DFT results

Calculations on triclinic ordered Mg0.5Zn0.5Br2 (#2) with PBE+D3(BJ) yield a lattice constant a of 3.777 angstrom, a b-axis lattice constant of 6.628 angstrom, a lattice parameter c of 6.544 angstrom, a density of 4.392 g/cm^3, an average nearest-neighbor distance ⟨dNN⟩ of 2.639 angstrom and a mean separation ⟨d⟩ between bromine and its 3 closest neighbors of 2.648 angstrom.